Formula & Case & Theory & Result \\
\hline
gaseous Co(MeCp)⁻ & quartet, anion of: (methylcyclopentadienyl)cobalt & ωB97X-D3(BJ) & Hirshfeld charge of the cobalt atom -0.39 e; Hirshfeld charge of the methylcyclopentadienyl group -0.61 e; Hirshfeld spin population on the Co atom 2.79; Hirshfeld spin population on the MeCp ligand 0.21 \\
gaseous CoH2⁺ & triplet, rearranged, cation of: cobalt dihydride & ωB97X-D3(BJ) & Hirshfeld charge of the cobalt atom 0.80 e; charge on each hydrogen atom by Hirshfeld partitioning 0.10 e; Hirshfeld spin population on the Co atom 1.99; Hirshfeld N_α − N_β for each H atom 0.01 \\